Calculated properties

Sc6CS5 (space group C2/m, no. 12) / r²SCAN / reflectivity at 450 nm: 19 % / reflectivity at 550 nm: 15 % / reflectivity at 633 nm: 33 % / reflectivity at 650 nm: 37 %